Computed values

[vdW-DF-cx] WMoGeSi3 [#38], (010) surface, slab thickness = 9.1 Å: density of states within about 0.2 eV of the Fermi level = 0.480 states/eV per atom
[MACE-MPA-0 (machine-learned potential)] Lu3NbO7 [#63]: volume = 12.7 Å³ per atom